First-principles data

According to PBEsol+DMFT at 600 K with U = 5.4 eV, J = 0.2 eV and a fixed double counting, paramagnetic, TiC$_{6}$ (#166) (u: 5.4, j: 0.2, double counting: fixed, bands: pbesol, kelvin: 600) has a paramagnet's gap by DMFT of 0.0 eV, a mass enhancement by DMFT of 1.75, an electronic heat capacity coefficient γ by DMFT, per formula unit of 16.4 mJ/(mol K²), a paramagnet's largest lasting local moment along one axis by DMFT of 0.58 μB and a largest instantaneous local moment along one axis by DMFT of 1.55 μB. At the r2SCAN meta-GGA level, the (041) surface of LaThCo$_{4}$B$_{4}$ (#65) (spin-paired calculation) shows a surface energy of 2.1 J/m². According to r²SCAN+rVV10, BiGa$_{3}$O$_{6}$ (#62) has a volume of 11 Å³ per atom. According to r²SCAN+rVV10, NiTiTe$_{4}$ (#156) has a volume of 26 Å³ per atom. At the r²SCAN+U level, NiHf2O5 (Pc) shows a largest atomic moment of 1.67 μB, a magnetisation of 0.00 T and a lead of parallel spins over the best other order of -55 meV per magnetic atom. At the r2SCAN meta-GGA level, ordered In$_{0.6}$Al$_{0.4}$N (#5) shows a calculated band gap of 1.3 eV. Experiment gives In0.6Al0.4N (alloy, P63mc) an optical gap of 2.3 eV (film, 298 K, apparent gap, high residual carrier concentration, optical transmittance). According to r²SCAN+U, Ge$_{2}$O (#71) has a density of 4.32 g/cm³ and a states at Fermi level of 0.044 per eV per atom. At the r2SCAN meta-GGA level, CuMg$_{2}$AlTe$_{4}$ (#82) shows a bulk modulus of 45 GPa.